First-principles data

| formula | symmetry | case | method | remark | result |
|---|---|---|---|---|---|
| bixbyite In2O3 | Ia-3 | interstitial O next to interstitial O, in its lowest form at each charge | r²SCAN | not checked against measurements | lowest diagonal component of the elastic dipole tensor in its principal axes, for charge state -2 and a Fermi level at the valence band edge (positive if it swells the crystal) 16.0 eV; intermediate principal component of the defect elastic dipole in charge state -2, Fermi energy at the valence-band maximum, positive for a defect that expands the host 19.1 eV; highest elastic dipole principal value for the defect with charge -2, Fermi level at the top of the valence band (expansion positive) 20.3 eV |
| CO adsorbed on Si0.5Ge0.5(100), with OH on each dimer's Si and H on its Ge, on alternate sides of the row | - | coverage 0.82 per nm², intact | r2SCAN+rVV10 | one random arrangement of the alloy; at best metastable, as a reacted form is lower in r2SCAN+rVV10 | E_def,surf 0.02 eV; energy cost of distorting the adsorbate from its free geometry to its adsorbed geometry 0.00 eV; adsorbate-slab interaction energy, excluding deformation energies -0.24 eV; nonlocal dispersion contribution to the adsorption energy -0.08 eV; change in zero-point energy upon adsorption 0.03 eV; highest-frequency harmonic mode of the adsorbate 2213 cm⁻¹ |
| La-doped layered hexagonal AlN (8.33% of cation sites, layers held flat) | - | in-plane lattice fixed to that of wurtzite (0001) at +2% biaxial strain, one Al₄₄La₄N₄₈ special quasirandom structure | r2SCAN+rVV10 | - | mean net Bader charge of Al 2.51 e; mean net Bader charge of La 1.77 e; mean net Bader charge of N -2.45 e |
| amorphous In-Ga-Zn oxide (In:Ga:Zn = 3:1:1) | - | O atom (of a hydroxyl; neighbours In at 2.13 Å (which has 6 O), In at 2.18 Å (6 O), In at 2.25 Å (6 O); H at 0.975 Å; 0.98 Å from the defect) at interstitial H (charge +1; as a hydroxyl; nearest metals In at 2.4 Å, In at 2.5 Å, In at 2.6 Å, Ga at 3.1 Å and In at 3.1 Å) | LAK with a full core hole on r2SCAN geometries | such values missed their lab check; a learned potential made the glass | O K-edge onset energy relative to that of the same atom in the defect-free cell 2.47 eV; O K-edge absorption centroid shift relative to the same atom without the defect 1.07 eV |
| gas-phase dissociative electron attachment e⁻ + Ru(EtCp)Me(CO)2 → Ru(EtCp)(CO)2 + CH3⁻ | - | - | ωB97M-V//ωB97X-D3(BJ) | not checked against measurements | thermochemical threshold Eth(0 K) 2.29 eV |
| bare tungsten(110) | - | reaction [C4H9O3P]H* + HfCp2Me2 → [C4H9O3P]Hf(C5H5)2Me* + CH4 (HfCp2Me2 = bis(cyclopentadienyl)dimethylhafnium) at a full inhibitor layer of butylphosphonic acid (bound by BuPO3H2 → PC4H10O3* + ½ H2; 5.4 per nm²), less one molecule per cell,, A = 1.48 nm², P = 10 Pa | transition-state theory on rev-vdW-DF2//r2SCAN+rVV10 | not checked against measurements; its electronic state is in doubt; the reference layer relaxed to a lower form; with estimated vibrations | Arrhenius parameter Ea for the rate constant from the adsorbed state at 250 °C 1.90 eV; log10 of the first-order rate constant for reaction of the adsorbed species, in s⁻¹, at 250 °C -8.3 |
| bare copper(111) | - | bis(cyclopentadienyl)ruthenium adsorbed on a full inhibitor layer of pyridine (bound by pyridine → C5H4N* + ½ H2; 4.7 per nm²), less one molecule per cell,, supercell area of 1.48 nm² | r2SCAN+rVV10 | - | shortest distance from the molecule's C to an inhibitor's H 2.44 Å; height of the precursor's Ru relative to the undisturbed layer's topmost non-H atom 1.3 Å; net charge of the adsorbed molecule by Bader charge analysis -0.02 e |
| solid Cu2(C15H28N3)2 (C15H28N3 has SMILES CN(C)C(=NC1CCCCC1)[N-]C1CCCCC1) | - | molecular crystal in the P1̄ structure, primitive cell of 2 formula units | rev-vdW-DF2 | - | average copper–nitrogen bond length 1.876 Å; mean bridged Cu-Cu distance 2.425 Å; shortest nonbonded H...H distance between molecules 2.12 Å; shortest C···H contact between neighbouring molecules 2.77 Å; shortest nonbonded C...C distance between molecules 3.58 Å; shortest Cu···C contact between neighbouring molecules 3.91 Å |
| amorphous mixed oxide of indium, gallium and zinc in the atomic proportions 1:3:2 | - | In atom (bonded to 5 O; 2.65 Å from the defect) at an O vacancy (charge +2; the missing O was bonded to 1 In and 2 Ga; nearest metals Ga at 2.2 Å, In at 2.6 Å, Ga at 3.0 Å, Zn at 3.4 Å and In at 3.5 Å) | LAK on r2SCAN geometries | such values missed their lab check, which had only other elements; a learned potential made the glass; includes a lasting rearrangement of the glass | C_Q(¹¹⁵In) 430 MHz |
| dissociative attachment process e + SiCl₂(OH₂) → Cl⁻ + SiCl(OH₂) in the gas phase | - | - | PBE0-D3(BJ)//ωB97X-D3(BJ) | not checked against measurements | thermochemical threshold Eth(0 K) 0.88 eV |
| SiCl₃F(ads) on NiSi₂(111) with Si termination | - | - | rev-vdW-DF2 | - | r(F–Si) within the adsorbate 1.59 Å; r(Si–Cl) within the adsorbate 2.03 Å |
| amorphous SiO₂ surface bearing 4.1 OH groups per nm² | - | reaction [C6H4N3]* + HfCp(NMe2)3 → NMe2* + [C6H4N3]Hf(C5H5)(NMe2)2 (HfCp(NMe2)3 = (cyclopentadienyl)tris(dimethylamido)hafnium) at a full inhibitor layer of benzotriazole (bound by benzotriazole + OH* → C6H4N3* + H2O; 2.1 per nm²), less one molecule per cell,, A = 1.45 nm², P = 10 Pa | transition-state theory on optB88-vdW//r2SCAN+rVV10 | not checked against measurements; an unconfirmed saddle; one patch of a glass that a learned potential made; the reference layer relaxed to a lower form; the slab has a lower form; with estimated vibrations | log10(net TOF / s⁻¹) at 150 °C, without competing reactions -2.7; log10(net TOF / s⁻¹) at 250 °C, without competing reactions -3.1; log10(net TOF / s⁻¹) at 350 °C, without competing reactions -3.4 |
| reaction Ni(tmeda)(C2H5)Cl* → Ni(tmeda)(C2H4)Cl* + H* on Al/Ni-terminated NiAl(110) | - | tmeda: tetramethylethylenediamine | r2SCAN+rVV10//rev-vdW-DF2 | this method puts whole depositions too far uphill; a bond is so stretched that an adsorbate may be little more than its pieces | ΔE_rxn (species adsorbed separately) -0.31 eV |
| net ALD reaction WO₂Cl₂(g) + 10 SiH₃Cl(g) → WSi₂(s) + 15 H₂(g) + 2 SiO(g) + 6 SiCl₂(g) | - | - | ωB97M(2) with measured sublimation enthalpies and rev-vdW-DF2's formation energy of the solid | the same calculation in ωB97M-V missed its lab check | enthalpy change of the reaction at 298 K 9.15 eV |
| Zn and Ti co-doped wurtzite AlN (16.7% and 16.7% of cation sites, respectively) | - | (0001) film, +2% biaxial strain, one Al₃₂Zn₈Ti₈N₄₈ SQS, single-domain | r²SCAN | not checked against measurements | piezoelectric coefficient e33 2.13 C/m²; piezoelectric coefficient e31 -0.36 C/m²; piezoelectric coefficient e15 -0.10 C/m²; effective thin-film piezoelectric coefficient e31,f -1.37 C/m² |
| initially bare Al(111), after adsorbing 3.6 N per nm² | - | reaction 1/2 N2(g) → N(surface), 0.83 nm² cell | rev-vdW-DF2//r2SCAN+rVV10 | r2SCAN+rVV10 missed its lab check; a rebuilt layer, which a real surface needn't reach | average reaction energy from zero to this coverage -1.56 eV; ΔEr averaged over the coverage interval starting at 1.2 nm⁻² and ending at this coverage -1.71 eV |
| H-passivated Si(100)-2×1 with each dimer atom bonded to one H | - | reaction Hf(MeCp)2Me(OMe) → Hf(MeCp)2(OMe)* + Me* (opening one of the surface's Si-Si bonds; Hf(MeCp)2Me(OMe) = methoxo(methyl)bis(methylcyclopentadienyl)hafnium), A = 1.18 nm², P = 10 Pa | transition-state theory on rev-vdW-DF2//r2SCAN+rVV10 | this method missed its lab check on sticking probabilities; from a constrained structure, not a true saddle; with estimated vibrations | log10 of the first-order rate constant for reaction of the adsorbed species, in s⁻¹, at 250 °C 0.2 |
| monoclinic (P21/c) ZrO2 with La on 6.25% of the cation sites and W on 3.12% of the cation sites | - | stress-free, one quasi-random Zr29La2WO64 cell | r2SCAN+rVV10 | - | effective number of nearest neighbors of O 3.3; mean bond length at O sites 2.141 Å |
| isolated slab with 8 metal-atom layers built from bulk P21/c ZrO₂ in the (1̄01) orientation | - | in-plane lattice: relaxed, reference area: as cut, surfaces: bare | r2SCAN+rVV10 | not checked against measurements; the k-mesh can miss a band edge | ionisation energy I (mean of top and bottom faces) 6.89 eV; EA (average of both surfaces) 2.49 eV; calculated E_gap (counting any surface states) 4.40 eV |
| gaseous TeCl(OMe) | - | name: chloro(methoxo)tellurium | PBE0-D3(BJ)//ωB97X-D3(BJ) | not checked against measurements | vertical ionization energy 8.47 eV; adiabatic ionization energy (AIE) 8.25 eV; vertical electron affinity EA_v 0.51 eV; adiabatic EA 1.99 eV; anion vertical detachment energy 3.18 eV |
| gas-phase reaction PH2(tBu) + H2O → PH(tBu)(OH) + H2 | - | - | PBE0-D3(BJ) | not checked against measurements | ΔH_rxn at 298 K 13.4 kJ/mol; ΔS_rxn at 298 K and 1 bar -27 J/(mol K) |
| symmetric tilt grain boundary (101)[010] of C11b-type MoSi₂ | - | - | r²SCAN | not checked against measurements | γGB 0.573 J/m²; Vxs/A 0.07 Å |
| reaction Rh(acac)3* → Rh(CH3C(O)CHC(CH2)O)(acac)2* + H* on Si-terminated MnP-type RhSi(011) (axes b < a < c) | - | acac: acetylacetonate | rev-vdW-DF2 | this method missed its lab check; the barrier may be too low, as DFT didn't follow the whole path | Ea from the adsorbed reactant 0.82 eV; transition-state energy referenced to the vapour-phase reactant -0.88 eV |
| Σ19 (532)[1̄11] symmetric tilt grain boundary in fcc Au | - | - | r²SCAN | not checked against measurements | W_sep (to plain, relaxed crystal faces) 1.69 J/m²; bulk work of separation W_sep for the same planes as the GB 2.06 J/m² |
| RuSi (ruthenium monosilicide) | No. 221 | off-center B on the Si site | r²SCAN | not checked against measurements | formation energy relative to the most stable B site in the extreme Ru-rich limit, where a native defect has zero formation energy 0.00 eV; formation energy relative to the most stable B site in the extreme Si-rich limit, where a native defect has zero formation energy 0.00 eV; defect formation energy relative to the lowest-energy B site, with chemical potentials halfway between their extremes 0.00 eV |
| electron-impact ion-pair formation from gas-phase MnI(CO)₅ giving Mn(CO)₅⁺ and I⁻ | - | - | r2SCAN-D4//ωB97X-D3(BJ) | not checked against measurements | thermochemical threshold Eth(0 K) 7.08 eV |
| the reaction HCl* + O* → OH* + Cl* on Si-terminated TaSi2(10-12) | - | - | harmonic transition-state theory on rev-vdW-DF2 | this method missed its lab check on barriers; the surface itself rearranges | log10(kf/s⁻¹) at 200 °C, per site at unit coverages 9.3; log10(kf/s⁻¹) at 300 °C, per site at unit coverages 9.6; log10(kf/s⁻¹) at 400 °C, per site at unit coverages 9.8; log10(k_rev/s⁻¹) at 300 °C, per site at unit coverages 5.7 |
| monoclinic HfO2(010) between TiN(001) electrodes | - | Ti atom (bonded to 1 H at 1.71 Å and 6 N at 2.11 to 2.17 Å; bonded to the added H; 2.1 Å into the electrode from the electrode's outer plane) at interstitial H (3.1 Å into the electrode from the electrode's outer plane) in a stack | LAK ΔSCF on r2SCAN geometries | atoms' shifts narrowly missed their lab check; one small model of the interface; the stack has a lower, rebuilt form | ΔEB(Ti 2p) relative to the same atom in the defect-free system -0.01 eV |
| HCl adsorbed on Mo/N-terminated β-Mo2N(001) | - | - | optB88-vdW//rev-vdW-DF2 | the same calculation in rev-vdW-DF2 missed its lab check; some starts fell apart, so it may be short-lived | adsorption energy, with more negative values meaning stronger binding -0.47 eV |
| a regular Zn-O bond near the interface of amorphous SiO2 on amorphous InGaZnO4 (model 2) | - | 0.1 Å into the amorphous SiO2 from interface 1, total charge 0, reaction: Zn-O + HF → Zn-F + H-O | r²SCAN | one path at one site in one model; may include a change elsewhere in the stack; only H's modes are counted, with one too many at the saddle; not checked against measurements | forward-barrier shift from zero-point motion with hydrogen -0.020 eV; ZPE correction to Ea,fwd with D in place of H -0.014 eV; zero-point energy correction to the reverse barrier for hydrogen -0.035 eV; ΔZPE of the reverse barrier with deuterium -0.025 eV; ΔZPE of reaction for H 0.015 eV; ΔE_ZPE (reaction, D) 0.011 eV |
| gaseous Al(SiH3)Cl2 | - | - | ωB97X-D3(BJ) | - | molecular dipole moment 1.48 D |
| elementary step IrF₆* → IrF₅* + F* on Al-covered Ir(111) with 11.6 preadsorbed Al atoms per nm² | - | A = 1.03 nm² | RPBE//rev-vdW-DF2 | the surface itself rearranges; the search may have missed a lower arrangement of the layer; no saddle was found on the path; it binds differently on the clean surface; further bonds break past the saddle | difference in the proposed energy profile's maximum, precovered minus clean surface, with the gas phase as energy zero -4.92 eV |